Task: estimate the r2SCAN+rVV10 result for monoclinic PbSe3 (#11).
Answer: ρ_calc 6.41 g/cm³, E_hull (compound itself excluded from the hull) 101 meV per atom and cohesive energy E_c 3.04 eV per atom

Q: What does r²SCAN give for Sr2NiSi (R3m)?
A: The ρ_calc is 3.56 g/cm³, the E_hull (compound itself excluded from the hull) is 50 meV per atom, the cohesive energy E_c is 3.60 eV per atom and the D(E_F) is 0.94 per eV per atom.

Q: What does optB86b-vdW give for 1T-TiTe2?
A: The ρ_calc is 6.34 g/cm³, the E_hull (compound itself excluded from the hull) is -28 meV per atom and the D(E_F) is 0.50 per eV per atom.
In experiments on TiTe2 (P-3m1), the density is 6.24 g/cm³.

Q: What does r²SCAN give for orthorhombic Fe3Pd5 (#65)?
A: The ρ_calc is 10.30 g/cm³, the E_hull (compound itself excluded from the hull) is 17 meV per atom, the cohesive energy E_c is 4.44 eV per atom and the D(E_F) is 0.61 per eV per atom.

Q: What does r2SCAN+rVV10 give for orthorhombic GeSe?
A: The ρ_calc is 5.32 g/cm³, the E_hull (compound itself excluded from the hull) is 29 meV per atom and the cohesive energy E_c is 3.59 eV per atom.
When it is measured, the density is 5.6 g/cm³ (orthorhombic, 298 K) and the cohesive energy is 642 kJ/mol (heats of formation).

Task: estimate the r²SCAN result for monoclinic CuNbO3 (#12).
Answer: ρ_calc 4.93 g/cm³, E_hull (compound itself excluded from the hull) 32 meV per atom and cohesive energy E_c 5.91 eV per atom

Task: estimate the r²SCAN result for cubic Sb (#225) (non-spin-polarized).
Answer: ρ_calc 7.44 g/cm³, cohesive energy E_c 2.07 eV per atom and D(E_F) 0.683 per eV per atom
When Sb (R-3m) is measured, the cohesive energy is 63 kcal/mol (atomisation enthalpy at 300 K). When Sb (phase not stated) is measured, the density is 6.691 g/cm³ (298 K, compressed).

Task: estimate the r2SCAN+rVV10 result for orthorhombic Th2AgZn3 (#25).
Answer: ρ_calc 9.88 g/cm³, E_hull (compound itself excluded from the hull) 19 meV per atom, cohesive energy E_c 3.71 eV per atom and D(E_F) 0.89 per eV per atom

Task: estimate the r²SCAN result for cubic TaNb6Al (#200).
Answer: ρ_calc 8.88 g/cm³, E_hull (compound itself excluded from the hull) -2 meV per atom, cohesive energy E_c 6.38 eV per atom and D(E_F) 0.86 per eV per atom

Task: estimate the r2SCAN+rVV10 result for orthorhombic TaOsB (#51).
Answer: ρ_calc 17.36 g/cm³, E_hull (compound itself excluded from the hull) 8 meV per atom, cohesive energy E_c 8.35 eV per atom and D(E_F) 0.46 per eV per atom

Q: What does r2SCAN+rVV10 give for orthorhombic CsDyCdSe3 (#63)?
A: The ρ_calc is 5.77 g/cm³ and the E_hull (compound itself excluded from the hull) is -6 meV per atom.
When it is measured, the density is 5.755 g/cm³ (orthorhombic, 153 K, X-ray density).

Q: What does r²SCAN give for Sc2Ti2N3 (C2/m)?
A: The ρ_calc is 4.50 g/cm³, the E_hull (compound itself excluded from the hull) is 40 meV per atom, the cohesive energy E_c is 6.36 eV per atom and the D(E_F) is 0.39 per eV per atom.